Calculations on a Ga atom (bonded to 4 O at 1.83 to 1.91 Å) in non-crystalline In–Ga–Zn oxide with [In]:[Ga]:[Zn] = 1:1:4 (quenched, defect-free, sample ID 2) with r2SCAN with semicore states (remark: such values missed their lab check; a learned potential made the glass) yield a quadrupole coupling C_Q of ⁷¹Ga of -10.4 MHz.
With ωB97X-D3(BJ), we obtain for the entrance-channel complex of the gas-phase ZrCl4 + CH3OH → Zr(CH3O)Cl3 + HCl protolysis (2S+1 = 1) a Zr-Cl distance (bond that the reaction breaks) of 2.36 Å, a Zr-Cl Mayer bond order (bond that the reaction breaks) of 0.98, a H-O distance (bond that the reaction breaks) of 0.97 Å, a H-O Mayer bond order (bond that the reaction breaks) of 0.94, a Zr-O distance (bond that the reaction forms) of 2.32 Å and a Zr-O Mayer bond order (bond that the reaction forms) of 0.29.